DFT results

rocksalt MgO, rhenium-on-magnesium substitution, +2 charge state with 3 unpaired e⁻ / hybrid DFT (HSE06) / rhenium–oxygen distance for the 6 closest oxygen neighbors 2.04 Å / Re–O stretching force constant for the 6 nearest O neighbors 10.2 eV/Å²